First-principles data

formula  case  method  remark  result
a free-standing (110) film of 5 cation layers cut from polar orthorhombic (Pmn21) HfO2  indexed on a 3.4 × 5.1 × 3.8 Å cell, at -3% biaxial strain, bare  one-shot HSE06 on r2SCAN+rVV10 orbitals and geometries  not checked against measurements  surface energy (mean of both faces, relative to the equally strained crystal) 1.09 J/m²; energy relative to the bulk monoclinic (P21/c) phase without strain 495.9 meV per cation; energy of the equally strained crystal that it was cut from relative to the bulk monoclinic (P21/c) phase without strain 196.0 meV per cation
vacuum-separated ZrO2 (100) slab containing 6 cation planes and constructed from the non-centrosymmetric orthorhombic structure (space group Pca2_1)  c-axis polarization, substitution of 2 Cl for one O on both sides of the slab (1 per side, cell area 26 Å²)  PBEsol on r2SCAN+rVV10 geometries  not checked against measurements  surface energy (mean of both faces, relative to the crystal and free HCl and H2O at 0 K) 0.88 J/m²; energy relative to the bulk monoclinic (P21/c) phase and free HCl and H2O at 0 K 288.6 meV per cation; energy of the crystal that it was cut from relative to the bulk monoclinic (P21/c) phase 52.3 meV per cation; energy change from the bare film (per O replaced by 2 Cl, taking up HCl and giving off H2O, negative if favorable) -0.922 eV; magnitude of the difference between its faces' vacuum levels 0.00 eV